First-principles data

compound & space group & theory & result \\
\hline
Ni3Rh3Ga2 & Pmmm, orthorhombic & DFT (r2SCAN) & per-atom electron population of the occupied Ni(3d) states 8.7; DOS-weighted average of E − E_F over occupied Ni 3d states -1.95 eV; per-atom electron population of the occupied Rh(4d) states 8.4; DOS-weighted average of E − E_F over occupied Rh 4d states -2.82 eV; per-atom electron population of the occupied Ga(4s) states 1.1; DOS-weighted average of E − E_F over occupied Ga 4s states -7.65 eV \\
Sr6N3H2I & P-3m1, trigonal & hybrid DFT (HSE06) & calculated minimum vertical gap between the valence and conduction bands 2.82 eV; calculated band gap with SOC 2.80 eV; calculated direct gap E_g,dir with spin-orbit coupling included 2.80 eV \\
Rb2MoF7 & Pmn21 & r2SCAN+U & mean atomic spin moment of molybdenum including its induced spin density 1 Bohr magnetons \\
YMoF6 & R-3, rhombohedral & r2SCAN+U shifted to the HSE06 gap & static index of refraction (electronic only) 1.49; optical permittivity ε_opt 2.22; RI at 589 nm 1.50; long-wavelength birefringence 0.003; optical birefringence at 589 nm 0.003; constringence 51 \\